Simulation summary

CuAu-type InGaAs2, H interstitial defect adjacent to In-site Sn, In and Ga in alternate (001) planes (the real alloy is mostly random), charge 0, atom: Sn with 1 H at 1.83 Å and 4 As at 2.61 to 2.88 Å, part of the defect; r²SCAN ΔSCF (remark: such values missed their lab check, which had only other elements; one k-point can split like atoms by about 0.3 eV); core-level Sn 3d binding-energy shift (relative to Sn on In's site at charge +1) -0.68 eV; initial-state part of the Sn 3d shift (relative to Sn on In's site at charge +1) -0.71 eV; final-state (screening) part of the Sn 3d shift (relative to Sn on In's site at charge +1) 0.03 eV
GaAs, Ga-site Sn adjacent to As-site Si, charge 0, atom: Sn with 1 Si at 2.53 Å and 3 As at 2.61 Å, part of the defect; HSE06 ΔSCF on r²SCAN geometries (remark: such values missed their lab check, which had only other elements; one k-point can split like atoms by about 0.3 eV); core-level Sn 3d binding-energy shift (relative to Sn on Ga's site at charge +1) -0.58 eV
quartz (SiO2) [P3221], K interstitial defect adjacent to Si-site Sn, charge +1, atom: Sn with 4 O at 1.90 to 1.94 Å, part of the defect; r²SCAN ΔSCF (remark: such values missed their lab check, which had only other elements); core-level Sn 3d binding-energy shift (relative to Sn on Si's site at charge 0) 1.05 eV; initial-state part of the Sn 3d shift (relative to Sn on Si's site at charge 0) 1.11 eV; final-state (screening) part of the Sn 3d shift (relative to Sn on Si's site at charge 0) -0.06 eV